Calculated properties

Ba2 H3 In3 Sn3 Sr1 in R3, no. 146 was studied in HSE06 hybrid DFT, where its formation energy per atom equals -0.50 eV per atom.

Within PET-MAD-S 1.6 (machine-learned potential), Ga2 Sc1 Zn1 in R-3m, no. 166 is found to have a formation energy per atom of -0.40 eV per atom.

C1 N4 Na4 Si1 in C2/m, no. 12 was studied in PBEsol+D3(BJ) (remark: doubtful: it includes the strain energy of another functional's geometry), where its formation energy per atom equals -0.45 eV per atom.

Cu1 Ni2 Zr1 in I4/mmm, no. 139 was studied in DFT (PBEsol), where its formation energy per atom equals -0.34 eV per atom.

Within r2SCAN meta-GGA, Nb1 Ni1 Ru1 W1 in Pmmm, no. 47 is found to have a formation energy per atom of -0.06 eV per atom.

Within r2SCAN meta-GGA, Fe1 Hf2 Mn1 Ru4 in I4/mmm, no. 139 is found to have a formation energy per atom of -0.42 eV per atom.

Within TM, Au3In2Sn in R32 (remark: doubtful: it relaxed to a cell whose proportions differ from the given one's by over 8%) is found to have a formation energy per atom of -0.06 eV per atom.

Within mBEEF, BeZnTe2 in Cm (remark: doubtful: it includes the strain energy of another functional's geometry) is found to have a formation energy per atom of -0.49 eV per atom.

Co4Cu5 in I4/mmm was studied in DFT (PBEsol), where its formation energy per atom equals 0.14 eV per atom.

Al2 In3 P3 Sb2 in Imm2, no. 44 was studied in MACE-MPA-0 (machine-learned potential), where its formation energy per atom equals -0.26 eV per atom.

BaZnSi in P-6m2 was studied in HSE06 hybrid DFT, where its formation energy per atom equals -0.41 eV per atom.

MgCuO2 in P4/mmm was studied in r2SCAN meta-GGA, where its formation energy per atom equals -1.54 eV per atom.

Within r2SCAN+D3(BJ), LaZnPO in R-3m is found to have a formation energy per atom of -2.11 eV per atom.

Mg3 Nb1 Pt6 Ta2 in Cmmm, no. 65 was studied in r2SCAN meta-GGA, where its formation energy per atom equals -0.81 eV per atom.

Within MACE-MPA-0 (machine-learned potential), Zn2Sn2Se3Te in Cm is found to have a formation energy per atom of -0.42 eV per atom.

Within DFT (PBEsol), Cd2 Ga1 N4 P1 in Pmn21, no. 31 is found to have a formation energy per atom of -0.26 eV per atom.

Within DFT (PBEsol), Al3 B1 P3 Sb1 in Pmm2, no. 25 is found to have a formation energy per atom of -0.15 eV per atom.

Within r2SCAN meta-GGA, As4 Fe3 Ir1 Rb2 in C222, no. 21 (remark: doubtful) is found to have a formation energy per atom of -0.37 eV per atom.

ilmenite CdSnO3 in R-3, no. 148 was studied in r2SCAN+D3(BJ) (remark: doubtful: it includes the strain energy of another functional's geometry), where its formation energy per atom equals -1.74 eV per atom.

Within r2SCAN+rVV10, As4 Cd1 Ge1 Si1 Zn1 in I-4, no. 82 is found to have a formation energy per atom of -0.13 eV per atom.

Within DFT (PBEsol), F6 Na1 Rb2 Tl1 in R-3, no. 148 is found to have a formation energy per atom of -2.45 eV per atom.

Measurements on HgS (P3221) find a formation enthalpy of -58.2 kJ/mol, or -0.302 eV/atom (298 K, red form). alpha-HgS was studied in RPA@r2SCAN (remark: doubtful: it includes the strain energy of another functional's geometry), where its formation energy per atom equals -0.27 eV per atom.

Within HSE06 hybrid DFT, Be2 Cd2 Se1 Te3 in Amm2, no. 38 is found to have a formation energy per atom of -0.53 eV per atom.

Cd4 Hg2 S3 Se2 Te1 in Cm, no. 8 was studied in DFT (PBEsol), where its formation energy per atom equals -0.41 eV per atom.